- pyrochlore Y2Pt2O7: r2SCAN, Reuss's bound at 300 K BR (300 K, r2SCAN) 204.4 GPa